DFT results

A complex of titanium on the hafnium site and interstitial oxygen in monoclinic hafnia (charge -1, spin 1/2, about C1 symmetry, nucleus: O with 3 Hf at 2.05 to 2.10 Å, 4.43 Å from the atom with the most spin) was studied in DD-PBE0 on HSE06 geometries (remark: this charge is never the stable one; the sign means little, as η is near 1), where its e²qQ/h for ¹⁷O equals -0.84 MHz.
Within r2SCAN on HSE06 geometries, Y on Zr's site in monoclinic ZrO2 [P21/c] (charge +1, spin 1, about C1 symmetry, nucleus: O with 2 Zr at 2.01 to 2.14 Å and 1 Y at 2.17 Å, 2.83 Å from the atom with the most spin) (remark: a lower, rearranged state exists) is found to have an e²qQ/h for ¹⁷O of -0.91 MHz and a net unpaired spin inside the atomic Voronoi polyhedron of 0.055 electrons.
Ruthenium on the aluminum site in alpha-aluminum oxide [R-3c] (charge +2, spin 3/2, about C3 symmetry, nucleus: O with 4 Al at 1.85 to 2.00 Å, 3.48 Å from the atom with the most spin, mean of 3 alike) was studied in r2SCAN on HSE06 geometries, where its e²qQ/h for ¹⁷O equals 2.14 MHz and its net unpaired spin inside the atomic Voronoi polyhedron equals 0.007 electrons.
Within DD-PBE0 on HSE06 geometries, a complex of tungsten on the hafnium site and a hydrogen interstitial defect in ordered Hf0.5Zr0.5O2 [Pc] (polar orthorhombic phase, Hf and Zr in alternate (001) planes, charge +1, spin 1, about C1 symmetry, nucleus: O with 1 W at 2.07 Å, 2 Zr at 2.15 to 2.28 Å and 1 Hf at 2.23 Å, 2.07 Å from the atom with the most spin) (remark: the sign means little, as η is near 1) is found to have an e²qQ/h for ¹⁷O of 1.60 MHz.
Within r2SCAN on HSE06 geometries, tin on the hafnium site in HfSiO4 (hafnium orthosilicate) [I41/amd] (charge -1, spin 1/2, about D2d symmetry, nucleus: O with 1 Si at 1.62 Å and 2 Hf at 2.08 to 2.32 Å, 4.59 Å from the atom with the most spin, mean of 4 alike) (remark: this charge is never the stable one) is found to have an e²qQ/h for ¹⁷O of -2.68 MHz and a net unpaired spin inside the atomic Voronoi polyhedron of 0.009 electrons.
Within r2SCAN on HSE06 geometries, cadmium on the germanium site in rutile germania [P42/mnm] (charge -1, spin 1/2, about D2h symmetry, nucleus: O with 2 Ge at 1.83 to 1.85 Å and 1 Cd at 2.07 Å, 2.07 Å from the atom with the most spin, mean of 4 alike) is found to have an e²qQ/h for ¹⁷O of 8.12 MHz and a net unpaired spin inside the atomic Voronoi polyhedron of 0.167 electrons.
Hf on Si's site next to Hf on Si's site in α-quartz SiO2 [P3221] (charge -1, spin 1/2, about C1 symmetry, nucleus: O with 1 Si at 1.59 Å and 1 Hf at 1.95 Å, 1.95 Å from the atom with the most spin) was studied in r2SCAN on HSE06 geometries, where its e²qQ/h for ¹⁷O equals -2.54 MHz and its net unpaired spin inside the atomic Voronoi polyhedron equals 0.019 electrons.
Cadmium on the gallium site in beta-gallium(III) oxide (charge +1, spin 1, on the Ga site with 6 O at a mean 2.00 Å, about Cs symmetry, nucleus: O with 3 Ga at 1.89 to 2.13 Å and 1 Cd at 2.13 Å, 2.99 Å from the atom with the most spin) was studied in PBEsol on HSE06 geometries (remark: the sign means little, as η is near 1), where its e²qQ/h for ¹⁷O equals 2.89 MHz.
Within PBEsol on HSE06 geometries, a complex of silver on the zinc site and nitrogen on the oxygen site in wurtzite zinc(II) oxide [P63mc] (charge +2, spin 1, about Cs symmetry, nucleus: O with 4 Zn at 1.91 to 2.06 Å, 4.68 Å from the atom with the most spin) (remark: the sign means little, as η is near 1) is found to have an e²qQ/h for ¹⁷O of 1.33 MHz.